Compound & Case & Functional & Remark & Result \\
\hline
Si(110), with one H on each top Si atom, after adsorbing 3.2 H per nm² & reaction 1/2 H2(g) → H(surface), 1.25 nm² cell & HSE06//r²SCAN+rVV10 & r2SCAN+rVV10 missed its lab check on metals; a rebuilt layer, which a real surface needn't reach & mean reaction energy (from zero up to this coverage) 0.09 eV; mean reaction energy (from 1.6 per nm² up to this coverage) -0.02 eV \\
initially unpassivated nickel (111) surface with hydrogen adsorbed to an areal density of 9.6 atoms/nm² & reaction H(g) → H(surface), surface area of 0.62 nm² per cell & rev-vdW-DF2//r²SCAN+rVV10 & r2SCAN+rVV10 missed its lab check; its electronic state is in doubt & mean reaction energy (from zero up to this coverage) -2.99 eV \\
initially unpassivated silver (100) surface with bromine adsorbed to an areal density of 0.8 atoms/nm² & reaction Br(g) → Br(surface), surface area of 1.33 nm² per cell & rev-vdW-DF2//r²SCAN+rVV10 & r2SCAN+rVV10 missed its lab check & mean reaction energy (from zero up to this coverage) -2.96 eV \\
Si$_{0.5}$Ge$_{0.5}$(100)-(2×1):H surface (one H on each dimer atom) with 6.5 O per nm² then adsorbed & reaction 1/2 O2(g) → O(surface), surface area of 1.23 nm² per cell & rev-vdW-DF2//r²SCAN+rVV10 & r2SCAN+rVV10 missed its lab check on metals; a rebuilt layer, which a real surface needn't reach; one random arrangement of the alloy & mean reaction energy (from zero up to this coverage) -3.65 eV; mean reaction energy (from 3.3 per nm² up to this coverage) -3.65 eV \\
initially bare Al(111), after adsorbing 1.2 N per nm² & reaction N(g) → N(surface), 0.83 nm² cell & RPBE//r²SCAN+rVV10 & r2SCAN+rVV10 missed its lab check; a rebuilt layer, which a real surface needn't reach & mean reaction energy (from zero up to this coverage) -5.64 eV \\
Cl/β-Si$_3$N$_4$(10$\bar{1}$0) (9.1 adatoms per nm² on the initially bare surface) & reaction 1/2 Cl2(g) → Cl(surface), surface area of 1.32 nm² per cell & HSE06//r²SCAN+rVV10 & not checked against measurements; a rebuilt layer, which a real surface needn't reach & mean reaction energy (from zero up to this coverage) -1.50 eV; mean reaction energy (from 6.0 per nm² up to this coverage) -0.31 eV \\
4H-SiC(0001), with one H on each top Si atom, after adsorbing 6.1 H per nm² & reaction 1/2 H2(g) → H(surface), surface area of 0.98 nm² per cell & rev-vdW-DF2//r²SCAN+rVV10 & r2SCAN+rVV10 missed its lab check on metals; a rebuilt layer, which a real surface needn't reach; on the hexagonally stacked one of this polytype's two terraces & mean reaction energy (from zero up to this coverage) 0.21 eV; mean reaction energy (from 4.1 per nm² up to this coverage) -0.25 eV \\
(010) surface of NiSi (indexed in Pnma with b as the shortest axis), initially clean, following adsorption of 3.5 bromine atoms per nm² & reaction Br(g) → Br(surface), surface area of 1.13 nm² per cell & RPBE//r²SCAN+rVV10 & not checked against measurements; a rebuilt layer, which a real surface needn't reach; the starting surface has a lower form & mean reaction energy (from zero up to this coverage) -2.64 eV \\
surface of amorphous InGaZnO$_4$, initially clean, with HCl adsorbed at an areal density of 1.7 nm⁻² & reaction HCl(g) → HCl(surface, split or whole), surface area of 1.16 nm² per cell & rev-vdW-DF2//r²SCAN+rVV10 & not checked against measurements; a rebuilt layer, which a real surface needn't reach; one patch of a glass that a learned potential made & mean reaction energy (from zero up to this coverage) -2.10 eV; mean reaction energy (from 0.9 per nm² up to this coverage) -1.91 eV \\
hydroxylated monoclinic HfO2(001), with 7.6 bridging OH per nm², after replacing 0.9 OH per nm² by Br & reaction OH(surface) + 1/2 Br2(g) → Br(surface) + 1/2 O2(g) + 1/2 H2(g), 1.05 nm² cell & rev-vdW-DF2//r²SCAN+rVV10 & not checked against measurements & mean reaction energy (from zero up to this coverage) 1.93 eV \\
TiN(100) + 22.4 O/nm² (adsorbed on the bare surface) & reaction H2O(g) → O(surface) + H2(g), surface area of 0.71 nm² per cell & rev-vdW-DF2//r²SCAN+rVV10 & not checked against measurements; a rebuilt layer, which a real surface needn't reach; the slab may be too thin & mean reaction energy (from zero up to this coverage) -0.45 eV \\
AlN(10-10), with one F on each top Al and one H on each top N, after adsorbing 4.3 HF per nm² & reaction HF(g) → HF(surface, split or whole), surface area of 0.93 nm² per cell & rev-vdW-DF2//r²SCAN+rVV10 & not checked against measurements; a rebuilt layer, which a real surface needn't reach & mean reaction energy (from zero up to this coverage) -1.01 eV; mean reaction energy (from 2.2 per nm² up to this coverage) -1.10 eV \\
Ge(100)-p(2×2) + 3.1 Br/nm², adsorbed on the bare buckled-dimer surface & reaction HBr(g) → Br(surface) + 1/2 H2(g), surface area of 1.28 nm² per cell & rev-vdW-DF2//r²SCAN+rVV10 & r2SCAN+rVV10 missed its lab check on metals & mean reaction energy (from zero up to this coverage) -1.32 eV \\
initially bare wurtzite ZnO(10-10), after replacing 3.0 O per nm² by 2 Cl each & reaction O(surface) + Cl2(g) → 2 Cl(surface) + 1/2 O2(g), 1.34 nm² cell & RPBE//r²SCAN+rVV10 & not checked against measurements; a rebuilt layer, which a real surface needn't reach & mean reaction energy (from zero up to this coverage) -1.39 eV \\
hydroxylated α-Al$_2$O$_3$(0001) (15.3 μ-OH nm⁻²) after adsorbing 5.8 HCl nm⁻² & reaction HCl(g) → HCl(surface, split or whole), surface area of 1.37 nm² per cell & RPBE//r²SCAN+rVV10 & not checked against measurements & mean reaction energy (from zero up to this coverage) -0.22 eV; mean reaction energy (from 4.4 per nm² up to this coverage) -0.11 eV \\
initially unpassivated ruthenium (0001) surface with bromine adsorbed to an areal density of 7.9 atoms/nm² & reaction Br(g) → Br(surface), surface area of 0.76 nm² per cell & rev-vdW-DF2//r²SCAN+rVV10 & r2SCAN+rVV10 missed its lab check & mean reaction energy (from zero up to this coverage) -3.25 eV \\
initially unpassivated molybdenum (110) surface with fluorine adsorbed to an areal density of 1.2 atoms/nm² & reaction F(g) → F(surface), surface area of 0.84 nm² per cell & RPBE//r²SCAN+rVV10 & r2SCAN+rVV10 missed its lab check & mean reaction energy (from zero up to this coverage) -4.61 eV \\
bixbyite In$_2$O$_3$(111) slab with 13.5 H adatoms per nm² on its originally bare surface & reaction 1/2 H2(g) → H(surface), surface area of 1.78 nm² per cell & rev-vdW-DF2//r²SCAN+rVV10 & not checked against measurements; a rebuilt layer, which a real surface needn't reach; electrons probably enter the slab's conduction band, so it's sensitive to the cell and method & mean reaction energy (from zero up to this coverage) -0.13 eV; mean reaction energy (from 10.1 per nm² up to this coverage) 0.39 eV \\
α-quartz SiO2(0001) with 9.7 geminal silanols per nm², after adsorbing 5.6 HCl per nm² & reaction HCl(g) → HCl(surface, split or whole), 1.44 nm² cell & RPBE//r²SCAN+rVV10 & not checked against measurements & mean reaction energy (from zero up to this coverage) 0.01 eV; mean reaction energy (from 4.2 per nm² up to this coverage) 0.07 eV \\
hydroxylated anatase TiO$_2$(001) [4.7 terminal OH nm⁻², 4.7 OH nm⁻² → Cl] & reaction OH(surface) + 1/2 Cl2(g) → Cl(surface) + 1/2 O2(g) + 1/2 H2(g), surface area of 1.28 nm² per cell & r²SCAN+rVV10 & not checked against measurements & mean reaction energy (from zero up to this coverage) 1.52 eV \\
hydroxylated bixbyite Y2O3(111), with 3.1 bridging OH per nm², after replacing 3.1 OH per nm² by Cl & reaction OH(surface) + 1/2 Cl2(g) → Cl(surface) + 1/2 O2(g) + 1/2 H2(g), 1.94 nm² cell & RPBE//r²SCAN+rVV10 & not checked against measurements & mean reaction energy (from zero up to this coverage) 0.87 eV \\
initially unpassivated copper (110) surface with oxygen adsorbed to an areal density of 8.4 atoms/nm² & reaction O(g) → O(surface), surface area of 0.72 nm² per cell & r²SCAN+rVV10 & this method missed its lab check; a rebuilt layer, which a real surface needn't reach & mean reaction energy (from zero up to this coverage) -4.92 eV \\
(010) surface of β-Ga$_2$O$_3$, hydroxylated with 5.8 terminal and 5.8 bridging OH groups per nm², following replacement of 8.7 of these groups per nm² with fluorine atoms & reaction OH(surface) + 1/2 F2(g) → F(surface) + 1/2 O2(g) + 1/2 H2(g), surface area of 1.37 nm² per cell & r²SCAN+rVV10 & not checked against measurements; a rebuilt layer, which a real surface needn't reach & mean reaction energy (from zero up to this coverage) -0.60 eV \\
initially bare W(110), after adsorbing 28.3 F per nm² & reaction F(g) → F(surface), 0.85 nm² cell & rev-vdW-DF2//r²SCAN+rVV10 & r2SCAN+rVV10 missed its lab check; a rebuilt layer, which a real surface needn't reach & mean reaction energy (from zero up to this coverage) -4.69 eV \\